formula, symmetry, system, method, remark, result
Ge2 O6 Ti1, No. 15, -, DD-RSH-CAM with spin-orbit coupling, -, theoretical band gap 7.14 eV
CsY8Zr2Co2Ni6Bi8Te4, Pm, -, r²SCAN+rVV10, -, formation energy -0.87 eV/atom
Ba2 P2 Sb1 Ta1 (001) surface, No. 62, -, r²SCAN+rVV10, -, surface energy 0.67 J/m2
Ho2ScHfB8, P6/mmm, (0001) surface, DFT-PBEsol, -, surface energy 2.97 J/m2
PrAl3C3, P-6m2, -, DFT-HSE06, 4f levels left out, theoretical band gap 0.55 eV
B2 Fe5 Si1, No. 140, -, DFT-r2SCAN, -, formation energy -0.27 eV/atom
Cs1 Cu1 Hf1 S1 Se2, No. 63, -, DFT-r2SCAN, -, density 6.13 g/cm³; energy above competing phases -3 meV/atom; cohesive energy 4.53 eV/atom
Nb2Ni3Pd3, P21/m, -, DFT-r2SCAN, -, net magnetic moment 0.00 μB/atom
Hf2 O6 Rb1 Y1, No. 123, -, DFT-HSE06, -, theoretical least direct gap 4.86 eV
Ba2 Nb1 O6 Tl1 (10-11) surface, No. 148, -, DFT-r2SCAN, may be polar, surface energy 1.18 J/m2
Hf1 Ir2 Pt4 Ti1, No. 139, -, DFT-r2SCAN, -, bulk modulus 275 GPa
Na1 O6 Rb3 Te2, No. 147, -, DFT-HSE06, -, theoretical least direct gap 5.09 eV
As2 Ir12 Ta3, No. 21, -, DFT-r2SCAN, -, net magnetic moment 0.00 μB/atom
α-aluminum(III) oxide, No. 167, -, "a search for hops corrected in HSE06 (with a learned potential, which alone relaxed some or all structures)", -, "migration barrier for interstitial Cu along the easiest path, by HSE06 1.85 eV"
Na2 Nb2 O12 Si3, No. 15, -, DFT-HSE06, -, theoretical band gap 4.85 eV
Pd5B2, C2/c, -, DFT-r2SCAN, -, shear modulus 55 GPa; Young's modulus 151 GPa